Compound & Symmetry & System & Method & Remark & Result \\
\hline
InGaBAs$_3$ & No. 1 & neutral indium-site vacancy ($\mathrm{V_{In}}$) (site 2 of 2), supercell size: 24 atoms & hybrid DFT (HSE06) & - & computed HOMO-LUMO energy gap ΔE$_{HL}$ 0.000 eV \\
Mg$_2$NiO$_4$ & No. 74 & platinum substituting for nickel ($\mathrm{Pt_{Ni}}$), 1 in every 4 substituted & DFT (PBEsol) & - & computed HOMO-LUMO energy gap ΔE$_{HL}$ 0.000 eV \\
Rb2PbO3 & Pnma & Ga substituting for Pb, 1 in 4 & hybrid DFT (HSE06) & - & computed HOMO-LUMO energy gap ΔE$_{HL}$ 1.274 eV; net spin magnetisation per cell 1 Bohr magnetons; largest on-site spin moment 0.817 Bohr magnetons \\
NpIn$_3$ & No. 221 & yttrium substituting for neptunium ($\mathrm{Y_{Np}}$), 1 in every 8 substituted & SOGGA11 & doubtful: the moment doesn't fit the electron count, so bands are partly filled on this k-mesh & computed HOMO-LUMO energy gap ΔE$_{HL}$ 0.000 eV \\
ordered Cd$_{0.75}$Hg$_{0.25}$Se & No. 26 & neutral mercury antisite on the cadmium site ($\mathrm{Hg_{Cd}}$) (site 1 of 2), supercell size: 32 atoms & vdW-DF3-opt2 & - & computed HOMO-LUMO energy gap ΔE$_{HL}$ 0.000 eV \\
tetragonal SrTiO$_3$ & - & rhenium substituting for titanium ($\mathrm{Re_{Ti}}$), 1 in every 8 substituted & HISS & - & computed HOMO-LUMO energy gap ΔE$_{HL}$ 2.222 eV; net spin magnetisation per cell 3 Bohr magnetons; largest on-site spin moment 1.665 Bohr magnetons \\
ordered Hg$_{0.5}$Zn$_{0.5}$Te & No. 21 & - & DFT-LDA & - & computed HOMO-LUMO energy gap ΔE$_{HL}$ 0.116 eV \\
InGa3Al4N8 & P1 & neutral In interstitial, 32-atom cell & BLYP & - & computed HOMO-LUMO energy gap ΔE$_{HL}$ 0.000 eV \\
FrY2F7 & Cmmm & neutral Y vacancy, 30-atom cell & DD-RSH-CAM & - & computed HOMO-LUMO energy gap ΔE$_{HL}$ 6.689 eV; net spin magnetisation per cell 3 Bohr magnetons; largest on-site spin moment 0.973 Bohr magnetons \\
In5AlAs6 & C2 & Sn substituting for Al, 1 in 4 & DFT (PBEsol) & - & computed HOMO-LUMO energy gap ΔE$_{HL}$ 0.000 eV \\
GeCu2O4 & C2/c & Au substituting for Cu, 1 in 8 & DFT (PBEsol) & doubtful: it relaxed to a cell whose proportions differ from the given one's by over 8% & computed HOMO-LUMO energy gap ΔE$_{HL}$ 0.000 eV \\
MgZn$_6$Se$_5$Te$_2$ & No. 160 & neutral tellurium-site vacancy ($\mathrm{V_{Te}}$) (next to 4 Zn), supercell size: 42 atoms & DFT (PBEsol) & - & computed HOMO-LUMO energy gap ΔE$_{HL}$ 0.194 eV \\